Ag at the Σ5 (310)/[001] symmetric tilt GB in body-centred cubic Mo (one solute per 0.78 nm² of boundary area) was studied in DFT (PBEsol) (remark: the same calculation in r2SCAN missed its lab check), where its E_seg,min (from a bulk Mo substitutional site, negative if bound) equals -0.67 eV.